DFT results

compound & system & theory & remark & result \\
\hline
an isolated pair of neutral N and Sr atoms & lowest electronic state found, positive if the Sr end is positive & scalar-relativistic r2SCAN & - & electric dipole moment μ(r = 0.45 Å) 0.17 D; electric dipole moment μ(r = 0.5 Å) 0.28 D; electric dipole moment μ(r = 0.6 Å) 0.03 D; electric dipole moment μ(r = 0.7 Å) -0.23 D; electric dipole moment μ(r = 0.8 Å) 0.03 D; electric dipole moment μ(r = 0.9 Å) 1.15 D \\
gaseous SiH2(CF3) & name: dihydrido(trifluoromethyl)silicon & ωB97M-V without VV10//ωB97X-D3(BJ) & - & total dipole moment 2.24 D \\
gaseous CF2CO & - & PBE0-D3(BJ) & - & permanent electric dipole moment 0.07 D; E(HOMO) -7.00 eV; calculated HOMO–LUMO energy gap 4.38 eV; ZPE 47.6 kJ/mol; entropy S°(T) at T = 298 K 288 J/(mol K) \\
gaseous ScCl3(C2H4) & name: trichloro(ethylene)scandium & ωB97M-V without VV10//ωB97X-D3(BJ) & - & total dipole moment 4.16 D \\
gaseous GeH3(OiPr) & - & PBE0-D3(BJ) & - & permanent dipole moment 1.10 D; orbital energy of the HOMO -7.65 eV; calculated HOMO-LUMO energy gap 7.44 eV; zero-point vibrational energy 318.8 kJ/mol; entropy at 298 K and standard pressure 367 J/(mol K); harmonic IR peak position of the most intense band 2130 1/cm \\
isolated neutral Lu–Hf atom pair & lowest electronic state found, positive if the Hf end is positive & scalar-relativistic r2SCAN & - & electric dipole moment μ(r = 1.5 Å) -0.28 D; electric dipole moment μ(r = 1.6 Å) -0.45 D; electric dipole moment μ(r = 1.8 Å) -0.92 D; electric dipole moment μ(r = 2 Å) -1.12 D; electric dipole moment μ(r = 2.2 Å) 0.05 D; electric dipole moment μ(r = 2.4 Å) -0.29 D \\
gaseous Si(OCH3)2(OC6H5)(CH2CH2CH3) & - & ωB97X-D3(BJ) & - & permanent dipole moment 0.93 D \\
gaseous Co(CO)2(NO)(CNMe) & name: dicarbonyl(methyl isocyanide)(nitrosyl)cobalt & ωB97M-V without VV10//ωB97X-D3(BJ) & spin-contaminated & total dipole moment 6.24 D \\
isolated neutral Mg–Ba atom pair & lowest electronic state found, positive if the Ba end is positive & scalar-relativistic r2SCAN & - & electric dipole moment μ(r = 3 Å) 1.94 D; electric dipole moment μ(r = 3.25 Å) 2.35 D; electric dipole moment μ(r = 3.5 Å) 1.11 D \\
an isolated pair of neutral In and Xe atoms & lowest electronic state found, positive if the Xe end is positive & scalar-relativistic r2SCAN & - & electric dipole moment μ(r = 2.4 Å) 3.62 D; electric dipole moment μ(r = 2.6 Å) 2.99 D; electric dipole moment μ(r = 2.8 Å) 2.40 D; electric dipole moment μ(r = 3 Å) 1.87 D; electric dipole moment μ(r = 3.25 Å) 1.33 D; electric dipole moment μ(r = 3.5 Å) 0.92 D \\
gaseous Ho(C5H5)3 & from the crystal with space group P21/c, 8 formula units per primitive cell & rev-vdW-DF2 & - & total dipole moment 0.03 D; average Ho–C bond length 2.668 Å \\
gaseous SnMe2(NH2)2 & - & PBE0-D3(BJ) & - & permanent dipole moment 0.71 D; orbital energy of the HOMO -6.58 eV; calculated HOMO-LUMO energy gap 6.01 eV; zero-point vibrational energy 320.8 kJ/mol; entropy at 298 K and standard pressure 410 J/(mol K); harmonic IR peak position of the most intense band 506 1/cm \\
gaseous ZnPh2 & - & PBE0-D3(BJ) & - & permanent dipole moment 0.00 D; orbital energy of the HOMO -7.22 eV; calculated HOMO-LUMO energy gap 6.44 eV; zero-point vibrational energy 474.9 kJ/mol; entropy at 298 K and standard pressure 440 J/(mol K); harmonic IR peak position of the most intense band 722 1/cm \\
isolated neutral Ag–Cd atom pair & lowest electronic state found, positive if the Cd end is positive & scalar-relativistic r2SCAN & - & electric dipole moment μ(r = 0.8 Å) 0.31 D; electric dipole moment μ(r = 0.9 Å) -0.56 D; electric dipole moment μ(r = 1 Å) -1.08 D; electric dipole moment μ(r = 1.1 Å) -0.38 D; electric dipole moment μ(r = 1.2 Å) -0.40 D; electric dipole moment μ(r = 1.3 Å) -0.16 D \\
gaseous AlHI2 & name: hydridodiiodoaluminium & ωB97M-V without VV10//ωB97X-D3(BJ) & - & total dipole moment 0.62 D \\
gaseous ZnMe(CH2SiMe3) & name: methyl(trimethylsilylmethyl)zinc & ωB97M-V without VV10//ωB97X-D3(BJ) & - & total dipole moment 0.36 D \\